Simulation summary

Q: What does r²SCAN give for the Lu-Co compound LuCo [Pm-3m, no. 221]?
A: The largest atomic magnetic moment is 1.30 μB, the saturation magnetic polarisation Js is 0.00 T, the magnitude of the spin polarization at the Fermi level is 0.00 % and the lowest energy among non-FM spin configurations, referenced to FM is -48 meV per magnetic atom.

Q: What does HSE give for Fe1 O4 Sb1 [P2/c, no. 13]?
A: The largest atomic magnetic moment is 4.06 μB, the saturation magnetic polarisation Js is 0.00 T and the lowest energy among non-FM spin configurations, referenced to FM is -12 meV per magnetic atom.

Q: What does r²SCAN give for the Ni-Cu-Al compound Ni2CuAl [P-3m1, no. 164] (remark: the magnetic order is undecided)?
A: The largest atomic magnetic moment is 0.27 μB, the saturation magnetic polarisation Js is 0.08 T, the magnitude of the spin polarization at the Fermi level is 46 % and the lowest energy among non-FM spin configurations, referenced to FM is 1 meV per magnetic atom.

Task: estimate the r²SCAN+U result for Ge1 Li1 Mg7 O32 V15 [Cm, no. 8].
Answer: largest atomic magnetic moment 1.52 μB, saturation magnetic polarisation Js 0.00 T and lowest energy among non-FM spin configurations, referenced to FM -31 meV per magnetic atom

Q: What does r²SCAN+U give for CsRu3O6 (cesium ruthenium oxide) [P21/m, no. 11]?
A: The largest atomic magnetic moment is 1.25 μB, the saturation magnetic polarisation Js is 0.00 T and the lowest energy among non-FM spin configurations, referenced to FM is -18 meV per magnetic atom.

Q: What does r²SCAN give for the Nb-Co-In compound NbCo4In [F-43m, no. 216]?
A: The largest atomic magnetic moment is 1.76 μB, the saturation magnetic polarisation Js is 0.89 T, the magnitude of the spin polarization at the Fermi level is 88 % and the lowest energy among non-FM spin configurations, referenced to FM is 15.4 meV per magnetic atom.

Task: estimate the r²SCAN+rVV10 result for Ba1 Mg4 Mn2 Pd4 Rh3 Sr1 [Cm, no. 8].
Answer: largest atomic magnetic moment 3.96 μB, saturation magnetic polarisation Js 0.00 T, magnitude of the spin polarization at the Fermi level 0.00 % and lowest energy among non-FM spin configurations, referenced to FM -31 meV per magnetic atom

Task: estimate the r²SCAN result for the Dy-Zr-Ir-Al compound Dy5Zr3Ir2Al2 [F-43m, no. 216] (remark: 4f moments left out).
Answer: largest atomic magnetic moment 0.56 μB, saturation magnetic polarisation Js 0.12 T, magnitude of the spin polarization at the Fermi level 9 % and lowest energy among non-FM spin configurations, referenced to FM 8 meV per magnetic atom

Task: estimate the r²SCAN result for Sc2CoAs (scandium cobalt arsenide) [Pmmn, no. 59].
Answer: largest atomic magnetic moment 1.46 μB, saturation magnetic polarisation Js 0.00 T, magnitude of the spin polarization at the Fermi level 0.00 % and lowest energy among non-FM spin configurations, referenced to FM -45 meV per magnetic atom

Q: What does r²SCAN give for the Co-Pt compound CoPt2 [P63/mmc, no. 194]?
A: The largest atomic magnetic moment is 2.27 μB, the saturation magnetic polarisation Js is 0.00 T, the magnitude of the spin polarization at the Fermi level is 0.00 % and the lowest energy among non-FM spin configurations, referenced to FM is -19.8 meV per magnetic atom.

Task: estimate the r²SCAN result for the Mn-Ni-Pt compound MnNi2Pt3 [Cmmm, no. 65].
Answer: largest atomic magnetic moment 3.93 μB, saturation magnetic polarisation Js 0.95 T, magnitude of the spin polarization at the Fermi level 33 % and lowest energy among non-FM spin configurations, referenced to FM 37 meV per magnetic atom

Q: What does r²SCAN give for Ge2 Ni2 S1 Se3 [Fmm2, no. 42]?
A: The largest atomic magnetic moment is 0.30 μB, the saturation magnetic polarisation Js is 0.00 T, the magnitude of the spin polarization at the Fermi level is 0.00 % and the lowest energy among non-FM spin configurations, referenced to FM is -4 meV per magnetic atom.